LuMn<sub>2</sub>Si<sub>2</sub> (I4/mmm) by r²SCAN => maximum magnetic moment on an individual atom 2.34 μ_B, magnetic polarization J 0.00 T, spin polarization ratio at the Fermi energy (absolute value) 0.0 %, energy by which FM order is favored over the best competing order -32 meV per magnetic atom
Cu5Zn4Ga (C2/m) by r²SCAN => solar absorption efficiency of a flat surface 22 %, −ε′/ε″ (800 nm) 6.26, reflectivity at 800 nm 94 %, T<sub>vis</sub> (daylight, 10 nm thick film) 39 %, reflectivity difference ΔR between polarisations at λ = 800 nm 1 points, ratio of the second-largest to the largest principal plasma energy 0.99
Sn<sub>3</sub>Ir<sub>2</sub>Te<sub>3</sub> (R-3), no spin by r2SCAN+rVV10 => calculated minimum direct band gap 0.30 eV
Na3TmHg2Pb2 (P4/mmm) by PBEsol => ρ 8.51 g/cm^3, density of states at the Fermi level 0.55 per eV per atom
ReAlSi (P4/mmm) by PBE => ħω_p (minimum over directions) 1.70 eV, largest principal plasma frequency 2.08 eV, square root of the Fermi-surface average of v_F² 3.92 10⁵ m/s, resistivity–mean free path product 61.1 10⁻¹⁶ Ω m², (ρλ)_min (best transport axis) 50.5 10⁻¹⁶ Ω m², ρλ along the worst axis 68.4 10⁻¹⁶ Ω m²
InBF<sub>4</sub> (F-43m) by HSE06 (remark: without LO-TO splitting) => ω<sub>max</sub>(Γ) 1073 1/cm
K<sub>4</sub>HgSb<sub>2</sub> (R-3m) by HSE06 => volume per atom 45 Å3/atom
ZrP (Fm-3m) by PBEsol => ξ<sub>clean</sub> 176 nm, electron–phonon coupling constant times mean square phonon energy 324 meV², relative width of the superconducting gap distribution on the Fermi surface 62 %, clean-limit London penetration depth 38 nm, logarithmically averaged phonon energy ħω_log 17.9 meV
NaNbO<sub>2</sub>F<sub>2</sub> (P2<sub>1</sub>/c) by r²SCAN => magnetic moment 0.0 μ_B/atom
Dy<sub>3</sub>CuSiSe<sub>7</sub> (P6<sub>3</sub>), temperature: 300 by r2SCAN+rVV10 => lattice thermal conductivity along the most conductive direction at room temperature (BTE, r2SCAN) 1.49 W m-1 K-1, lattice contribution to the thermal conductivity at room temperature (directional average, single isotope per element, r2SCAN + BTE) 1.45 W m-1 K-1, 4ph scattering rate Γ<sub>4ph</sub> normalised by the total rate for heat-carrying modes at room temperature (BTE with r2SCAN force constants) 7 %, phonon mean free path at 50% cumulative lattice thermal conductivity at room temperature (BTE, r2SCAN) 31.7 nm
KIr2P2 (I4/mmm), wavelength: 633, thickness: 10 by PBEsol, for the best-conducting or the mean polarisation => lowest plasmon energy ħω_p (highest-conductivity or averaged polarization) 0.95 eV
LaRhBi (F-43m) by PBE => ρ 9.15 g/cm^3, energy relative to competing phases 60 meV per atom, cohesive energy E<sub>c</sub> 4.88 eV/atom, density of states at the Fermi level 2.15 per eV per atom